{"compound": "PdPt3In4", "space_group": "R3", "method": "r²SCAN", "theoretical band gap with spin-orbit coupling [eV]": 0.00}
{"compound": "CsNaHfS3", "space_group": "Cmcm", "method": "r²SCAN+rVV10", "energy of formation [eV per atom]": -1.72}